First-principles data

OH⁻-induced splitting of the Si–N bond of the water-solvated silicon nitride cluster Si(NH2)2F-NHSiH3, 2 extra explicit H2O, [etchant] = 1 M, associative pathway
functional: LC-ωPBE-D3(BJ)/SMD//B3LYP-D4
remark: this method missed its lab check
Gibbs free energy of the reactant complex relative to the separated reactants at 25 °C: 31.3 kJ mol⁻¹
G_rel of the Si–O bond-forming, H-transfer transition state TS1 (25 °C, zero at separated reactants): 57.3 kJ mol⁻¹
relative Gibbs energy of intermediate 1 (adduct, 25 °C, separated reactants = 0): -8.7 kJ mol⁻¹
relative Gibbs energy of TS2 (hydrogen transfer, 25 °C, separated reactants as zero): 24.5 kJ mol⁻¹
Gibbs free energy change from the separated reactants to the second intermediate, an adduct, at 25 °C: 23.9 kJ mol⁻¹
relative Gibbs energy of TS3 (Si-N scission and H transfer, 25 °C, separated reactants = 0): 27.1 kJ mol⁻¹

gas-phase dissociative ionization e⁻ + SnCl4(thf) → SnCl4 + THF⁺ + 2 e⁻, thf: tetrahydrofuran
functional: B2GP-PLYP-D3(BJ)//ωB97X-D3(BJ)
remark: not checked against measurements
Eth (thermochemical, 0 K): 9.94 eV

the gas-phase dissociation SnCl4(NMe3) → SnCl4 + NMe3
functional: PBE0-D3(BJ)//ωB97X-D3(BJ)
remark: not checked against measurements
0 K bond dissociation energy: 0.78 eV

4H-SiC in P63mc, Pt on Si's site, in its lowest form at each charge
functional: HSE06
remark: the spin is unsure; not checked against measurements
ε(0/-1) − E_VBM at ΔV/V = -1.5% (hydrostatic): 1.772 eV
ε(0/-1) − E_VBM at ΔV/V = +1.5% (hydrostatic): 1.730 eV
(0/-1) charge transition level above the VBM at -2% biaxial strain in the (001) plane: 1.768 eV
(0/-1) charge transition level above the VBM at +2% biaxial strain in the (001) plane: 1.612 eV
Fermi level above EV at which the stable charge state changes between 0 and -1, for the lowest-energy defect orientation at -1% strain under uniaxial stress along [100]: 1.741 eV
Fermi level above EV at which the stable charge state changes between 0 and -1, for the lowest-energy defect orientation at +1% strain under uniaxial stress along [100]: 1.742 eV

V2C in Pbcn
functional: RPBE//rev-vdW-DF2
remark: not checked against measurements
harmonic formation free energy at 200 °C: -0.467 eV/atom
harmonic formation free energy at 300 °C: -0.461 eV/atom
harmonic formation free energy at 400 °C: -0.456 eV/atom

LiTl in Pm-3m, cubic, r2SCAN-optimized geometry
functional: HSE06
G/A (ballistic) across (001): 0.773 ×10¹⁵ S/m²
G/A (ballistic) across (110): 0.864 ×10¹⁵ S/m²
G/A (ballistic) across (111): 0.923 ×10¹⁵ S/m²

otherwise H-covered Si(110), band of the Si-H stretch of SiH bonded to three Si (2 modes per cell) at the reacting site before the step SiH2CH3* → SiH* + CH4(g) (at two bonded surface atoms (Si-SiH2CH3 and Si-H)), 1.3 nm² cell
functional: PBEsol
bond length averaged over the stretching bonds: 1.509 Å

free-standing (101) slab of tetragonal (P42/nmc) ZrO2 with 6 cation layers, Miller indices referred to a 3.6 × 3.6 × 5.2 Å cell, clean surface
functional: LDA on r2SCAN+rVV10 geometries
remark: not checked against measurements
surface energy (mean of both faces): 1.4 J/m²
excess energy over the monoclinic bulk crystal (space group P21/c): 388.7 meV per cation
bulk energy of the parent phase with respect to monoclinic P21/c bulk: 54.7 meV per cation
absolute electrostatic potential energy difference between the vacuum regions on either side of the slab: 0.00 eV

a-InGaZnO (In:Ga:Zn = 1:3:6), O atom (of a hydroxyl; neighbours Zn at 2.02 Å (which has 5 O), Zn at 2.08 Å (4 O), In at 2.41 Å (3 O); H at 0.976 Å; 0.98 Å from the defect) at interstitial H (charge -1; as a hydroxyl; nearest metals Zn at 2.4 Å, Zn at 2.4 Å, In at 2.6 Å, Zn at 2.7 Å and Zn at 2.7 Å)
functional: LAK on r2SCAN geometries
remark: such values missed their lab check; a learned potential made the glass; metals trap two of the electrons, and in HSE06 such forms are almost never as stable as charge +1
C_Q(¹⁷O): -6.38 MHz
electric-field-gradient (EFG) asymmetry η: 0.24

reduced-density amorphous InGaZnO4 (ρ = 4.75 g cm⁻³), O atom (of a hydroxyl; neighbours Ga at 1.96 Å (which has 3 O), Ga at 2.17 Å (5 O), In at 2.22 Å (5 O); H at 1.002 Å; 1.0 Å from the defect) at an O vacancy holding two H (charge +2; as one H on metal and a hydroxyl; the missing O was bonded to 1 Ga and 2 Zn; nearest metals Ga at 1.8 Å, Zn at 2.5 Å, Zn at 2.8 Å, In at 3.1 Å and Ga at 3.7 Å)
functional: HSE06 on r2SCAN geometries
remark: such values missed their lab check; a learned potential made the glass
C_Q(¹⁷O): -3.84 MHz
electric-field-gradient (EFG) asymmetry η: 0.26

reaction Ru(EtCp)2(g) + 1/3 CH3CH(CH3)OH(g) → Ru(s) + 1/3 CH3C(CH3)O(g) + 14/3 CH3CCH(g)
functional: optB88-vdW//rev-vdW-DF2
remark: this method missed its lab check, putting depositions too far uphill
electronic energy change of the reaction, ΔE: 8.37 eV
reaction free energy at 200 °C with each gas at 1 bar: 4.49 eV
reaction free energy at 300 °C with each gas at 1 bar: 3.77 eV
reaction free energy at 400 °C with each gas at 1 bar: 3.05 eV

polar orthorhombic (Pca21) HfO2 with Al on 6.25% of the cation sites and F on 3.12% of the anion sites, stress-free, one quasi-random Hf30Al2O62F2 cell, uniform polarization reversal with oxygen crossing the cation planes, through Pbcm
functional: r2SCAN+rVV10
mean displacement of the anion sublattice relative to the cation sublattice: 0.752 Å
path-averaged effective charge of an anion: -1.97 e

surface reaction MoO2(CH3)Br* + H* ⟶ MoO2Br* + CH4* on the Mo(110) slab
functional: optB88-vdW//rev-vdW-DF2
remark: the same calculation in rev-vdW-DF2 missed its lab check; only an estimate, as no saddle converged
ΔE‡ from the separately adsorbed reactants: 1.61 eV

the reaction CH3NH2* → CH3* + NH2* on Ru/Si-terminated CsCl-type RuSi(110)
functional: rev-vdW-DF2
remark: this method missed its lab check
activation energy (Ea) relative to the adsorbed reactant state: 2.33 eV
energy of the activated complex relative to the reactant in the gas phase: 1.16 eV

pristine RuAl (110) facet, C atom (in C3H9OSi; bonded to 3 H and Si; one of 3 alike) of reacted SiMe3(OMe) (split into C3H9OSi (on Al and Ru) and CH3 (on Al and Ru)), coverage = 1.00/nm2
functional: r2SCAN on r2SCAN+rVV10 geometries
remark: other products may be lower; the hole is probably overscreened in this small cell
Bader charge on C in the core-hole state, including the charge of the hole: -1.46 e
adsorbate Bader electron gain in the core-hole state (overstates charge transfer): 0.35

zinc blende gallium monoarsenide in F-43m, cubic, substitutional F impurity at the As site, 1×10²⁰ cm⁻³ defects in the +2 charge state, F displaced from the lattice site on relaxation, without phonon–carrier scattering
functional: r2SCAN + T-matrix and Boltzmann transport
remark: this method missed its lab check on dopants that give free carriers
κL (300 K, defect mass perturbation only): 37.0 W m⁻¹ K⁻¹

gas-phase dissociative electron attachment e⁻ + Zr(NH2)2(NMe2) → Zr(NH2)(NMe2) + NH2⁻
functional: PBE0-D3(BJ)//ωB97X-D3(BJ)
remark: not checked against measurements; a ground state's spin is unsure
Eth (thermochemical, 0 K): 3.90 eV

aqueous oxidation of the Ge-H bond of GeH(GeH3)2-H (a cluster model of germanium) by peracetic acid with HF, extra explicit H2O: 3, etchant: 1 M and preassociated, oxidation: single-step
functional: r2SCAN-D4/SMD//B3LYP-D4
remark: this method missed its lab check
Gibbs free energy of the reactant complex relative to the separated reactants at 25 °C: 24.0 kJ mol⁻¹
free-energy barrier from the separated reactants for formation of the Ge–O and H–O bonds with cleavage of the Ge–H and O–O bonds at 25 °C: 62.9 kJ mol⁻¹
relative Gibbs energy of the post-reaction complex (25 °C, separated reactants as zero): -336.1 kJ mol⁻¹

O at the Ir(111)/3C-SiC(111) coincidence interface with Si-terminated SiC, substituting on the most open Ir site, one solute atom per 0.77 nm², matched at 4:3 surface cells, rotated by 30°, SiC strained by 1.9% and 1.9%
functional: r²SCAN
remark: not checked against measurements; an idealized interface, with no sites tried inside the SiC; the solute relaxes over 1 Å off that site
impurity segregation energy with respect to the substitutional position in bulk Ir (negative = attractive): -1.99 eV

monoclinic (P21/c) HfO2 with Zn on 9.38% of the cation sites and compensating vacancies on 4.69% of the O sites, stress-free, one quasi-random Hf29Zn3O61 cell
functional: r²SCAN
remark: not checked against measurements
⟨ε∞⟩: 4.44

gas-phase oxygen transfer MoCp2 + N2O → MoOCp2 + N2
functional: PBE0-D3(BJ)//ωB97X-D3(BJ)
remark: the same calculation in ωB97M-V missed its lab check on transition metals' reaction enthalpies
ΔH_rxn at 298 K: -303.3 kJ mol⁻¹

2H-aluminium nitride, substitutional Bi impurity at the Al site, charge q = 0, n_def = 1×10²⁰ cm⁻³
functional: HSE06 (partly with r2SCAN force constants) + T-matrix and Boltzmann transport
remark: the same calculation in r2SCAN missed its lab check
mean defect-induced phonon scattering rate at 2 THz: 190 ns⁻¹
mean defect-induced phonon scattering rate at 3 THz: 260 ns⁻¹
mean defect-induced phonon scattering rate at 4 THz: 81 ns⁻¹
mean defect-induced phonon scattering rate at 6 THz: 87 ns⁻¹
mean defect-induced phonon scattering rate at 8 THz: 120 ns⁻¹
mean defect-induced phonon scattering rate at 12 THz: 120 ns⁻¹

fluorinated monoclinic HfO2(-111), with 18.3 F per nm², reaction Hf(HCOO)4* → Hf vacancy + Hf(HCOO)4(g) at a top Hf atom (originally bonded to already come out onto the surface, 6.3 Å from its site, and has 6 F), in a rebuilt form of the surface, 1.31 nm² cell
functional: HSE06-D3(BJ)//r2SCAN+rVV10
remark: not checked against measurements; the surface has many rebuilt forms, and lower ones may exist; the surface is metastable, as it has a lower form
desorption energy of the etching product: 4.38 eV

hexagonal moly disilicide, Ru interstitial
functional: HSE06 + a hydrogenic model with r2SCAN's band mass
remark: an unsure finite-size correction; a lower state may be missing; less sure for a partly filled d or f shell; this method missed its lab check
(-/0) acceptor level above the valence band: 0.00 eV
(-/0) acceptor level below the conduction band: 0.54 eV
(2-/-) double acceptor level above the valence band: 0.00 eV
(2-/-) double acceptor level below the conduction band: 0.54 eV